Within DFT-HSE06, a Si vacancy near the Si/Si0.75Ge0.25(001) interface, with the Si pseudomorphic (in Si0.75Ge0.25, 2.1 Å from interface 1, bonded to 4 Si atoms) (remark: one site in one model; shallow levels aren't counted; a nearby site is lower; a lower state of another sort isn't counted) is found to have a thermodynamically stable charge state for E_F at the Si0.75Ge0.25 valence band maximum of 1 e and a stable charge state for the Fermi level at the Si0.75Ge0.25 conduction band minimum of -2 e.
Within DFT-HSE06, a Si vacancy near the interface of SiO2 on Si0.75Ge0.25(110) strained to Si (6.7 Å into the Si0.75Ge0.25 from interface 1, at a site bonded to 2 Ge + 2 Si) (remark: one site in one model; shallow levels aren't counted) is found to have a thermodynamically stable charge state for E_F at the Si0.75Ge0.25 valence band maximum of 0.00 e and a stable charge state for the Fermi level at the Si0.75Ge0.25 conduction band minimum of -2 e.
interstitial H near the interface of HfO2/SiO2 on Si0.75Ge0.25(001) strained to Si (0.6 Å into the Si0.75Ge0.25 from interface 1, the upper (001) face of Si0.75Ge0.25 against SiO2, bonded to 2 Si at charge +1, bonded to 1 Si at charge -1) was studied in DFT-r2SCAN (remark: one site in one model; shallow levels aren't counted; its rebonding leaves an atom further out short of a bond), where its thermodynamically stable charge state for E_F at the Si0.75Ge0.25 valence band maximum equals 1 e and its stable charge state for the Fermi level at the Si0.75Ge0.25 conduction band minimum equals -1 e.